* Y2Ni4AgGe3 [P-4m2]: r²SCAN cell volume per atom 16.2 Å^3/atom